Calculated properties

## Au6In2Ge (No. 12)
SevenNet-l3i5 (machine-learned potential) results
remark: without LO-TO splitting
highest optical phonon frequency at Γ: 149 1/cm